DFT results

PBEsol run on Au1 Fe2 Rh1 (I4/mmm, #139), (1 0 0) facet, 3.8 Å film finished: γ_surf = 2.14 J/m2
PET-MAD-S 1.6 (machine-learned potential) run on Ge1 Nb1 Ru1 (P-6m2, #187) finished: elastic constant C44 = 45.37 GPa, polycrystalline Poisson's ratio ν (Hill average) = 0.352, longitudinal sound speed in the polycrystalline material = 5.342 km/s, polycrystalline shear wave velocity = 2.552 km/s, θD from elastic constants = 343.1 K
PBEsol run on Ag5 Mg1 Zn2 (I4/mcm, #140) finished: electronic DOS in a window of about ±0.4 eV centered on the Fermi energy = 0.262 states/eV per atom
BEEF-vdW run on N4 Sc4 Zr1 (I4/m, #87), neutral Sc vacancy, 36-atom cell, from the pure elements (remark: doubtful: it includes the strain energy of another functional's geometry) finished: defect formation enthalpy ΔHf = 3.98 eV